Simulation summary

Formula; Case; Method; Remark; Electronic contribution to the reaction energy [eV]; Reaction free energy at 200 °C with each gas at 1 bar [eV]; Reaction free energy at 300 °C with each gas at 1 bar [eV]; Reaction free energy at 400 °C with each gas at 1 bar [eV]
reaction 1/2 [Cu(Me-amd)]2(g) + 1/4 O2(g) → Cu(s) + 2/3 HMe-amd(g) + 1/3 CH3NC(CH3)NCO(g) + 1/6 H2O(g); HMe-amd: N,N'-dimethylacetamidine, Me-amd: N,N'-dimethylacetamidinate; rev-vdW-DF2; this method missed its lab check, putting depositions too far uphill; -1.24; -1.66; -1.74; -1.83
reaction Ni(acac)2(g) + 8 H2O2(g) → Ni(s) + 10 CO2(g) + 15 H2(g); acac: acetylacetonate; RPBE//rev-vdW-DF2; this method missed its lab check, putting depositions too far uphill; -20.60; -32.68; -34.58; -36.50
the reaction CoCp(CO)2(g) + 1/2 CH3CH(CH3)OH(g) → Co(s) + CpH(g) + 1/2 CH3C(CH3)O(g) + 2 CO(g); -; RPBE//rev-vdW-DF2; this method missed its lab check, putting depositions too far uphill; 1.78; 0.15; -0.15; -0.45
reaction MoF6(g) + 7 Si2Cl6(g) → MoSi2(s) + 21/2 SiCl4(g) + 3/2 SiF4(g); -; RPBE//rev-vdW-DF2; this method missed its lab check, putting depositions too far uphill; -8.00; -10.11; -10.50; -10.87
reaction Mo(PhEt)2(g) → Mo(s) + 2 PhEt(g); PhEt: ethylbenzene; RPBE//rev-vdW-DF2; this method missed its lab check, putting depositions too far uphill; -1.84; -2.81; -3.01; -3.21
reaction Ir(EtCp)(chd)(g) + 4.633 N2H4(g) → Ir(s) + 139/15 HCN(g) + 17/3 H2(g) + 56/15 CH4(g); chd: 1,3-cyclohexadiene; rev-vdW-DF2; this method missed its lab check, putting depositions too far uphill; 6.77; -4.70; -6.62; -8.56